Calculated properties

## NaAlSi [P4/nmm], (100) surface, 8.1 Å film
LDA results
remark: doubtful: the gap is so narrow that the bands may be crossed or inverted
calculated minimum direct band gap: 0.057 eV